rev-vdW-DF2 run on β-Si3N4(0001) surface terminated with 6.0 NH2 and 6.0 NH per nm², band of the C-C stretch of CH2 bonded to C and Si (mixed with the rock of CH3 bonded to C; the higher in wavenumber of 2 such; one mode per cell) at the reacting site after the step N-H* + Si(nPr)Cl3 → N-Si(nPr)Cl2* + HCl, 1.5 nm² cell (remark: not checked against measurements; the product may have lower forms) finished: absolute IR intensity A per cell (E-field perpendicular to the surface) = 0.0 km/mol
r2SCAN molecular dynamics run on rearranged form of amorphous HfO2 with F, then modified (O replaced by 2 F: 1.7 per nm²), recoil ejection of HfF from the surface, kick along the outward normal to the group HfF as a whole, which has 1 Hf-O and 6 Hf-F bonds to the surface and whose Hf lies 1.76 Å below the highest atom, 1.19 nm² cell at 0 K (remark: not checked against measurements; it probably comes clear as an ion, and the cost of making it neutral is counted; may be off, as the trajectory didn't conserve energy well; a learned potential made the glass; the threshold for a recoil of one of its atoms alone could be quite different) finished: recoil ejection threshold for Hf leaving as HfF5 = 15.8 eV